{"compound": "Heusler Cu2HfAl(111)", "system": "terminated by a half-occupied layer of Cu over Hf", "method": "r²SCAN", "work function [eV]": 4.02}
{"compound": "Y3HfAs4 (yttrium hafnium arsenide)", "space_group": "Cmmm", "system": "(010)-oriented surface, terminated by YHfAs2 over As", "method": "r²SCAN", "work function [eV]": 3.55}
{"compound": "intermetallic Ba7Sr4Ca(310)", "space_group": "C2/m", "system": "terminated by Ba7Sr4Ca over Ba7Sr4Ca", "method": "r²SCAN", "work function [eV]": 2.50}
{"compound": "La2Ni2Zn3Al", "space_group": "Cm", "system": "(001) surface, ending in Zn over La", "method": "r²SCAN", "work function [eV]": 3.94}
{"compound": "intermetallic LaRh2Ga2(001)", "space_group": "P4/nmm", "system": "terminated by a half-occupied layer of La over Ga", "method": "r²SCAN", "work function [eV]": 2.91}
{"compound": "ZrNb5", "space_group": "Cmmm", "system": "(010) surface, ending in 2 Nb over 2 Nb", "method": "r²SCAN", "work function [eV]": 3.53}
{"compound": "Ti9O2N4", "space_group": "P-3c1", "system": "(0001) surface, ending in O over 3 Ti", "method": "r²SCAN", "work function [eV]": 4.42}
{"compound": "TiRuP (titanium ruthenium phosphide)", "space_group": "P-62m", "system": "(0001)-oriented surface, terminated by Ru3P2 over Ti3P", "method": "r²SCAN", "work function [eV]": 4.86}
{"compound": "intermetallic V12PtAl3(010)", "space_group": "Pmmm", "system": "terminated by 2 V over V4PtAl", "method": "r²SCAN", "work function [eV]": 3.74}
{"compound": "half-Heusler MgNiBi(111)", "space_group": "F-43m", "system": "terminated by Bi over Ni", "method": "r²SCAN", "work function [eV]": 4.47}
{"compound": "SrHgSn", "space_group": "P63mc", "system": "(10-12) surface, ending in Hg over Sn and 2 Sr", "method": "r²SCAN", "work function [eV]": 3.39}
{"compound": "MnAl6", "space_group": "Cmcm", "system": "(001) surface, ending in Al over MnAl2", "method": "r²SCAN", "work function [eV]": 4.36}
{"compound": "intermetallic Fe2MnAl(101)", "space_group": "I4mm", "system": "terminated by a half-occupied layer of Fe over Al", "method": "r²SCAN", "work function [eV]": 4.19}
{"compound": "intermetallic LiHg3(10-11)", "space_group": "P6_3/mmc", "system": "terminated by LiHg over 2 Hg", "method": "r²SCAN", "work function [eV]": 3.69}
{"compound": "Sr2Pb2EuCu3O8", "space_group": "P4/mmm", "system": "(001) surface, ending in half a plane of Cu over PbO", "method": "r²SCAN", "work function [eV]": 4.11}
{"compound": "filled skutterudite TbFe4P12(211)", "system": "terminated by P over Fe (out of Fe2P2), P, P and P", "method": "r²SCAN", "work function [eV]": 4.74}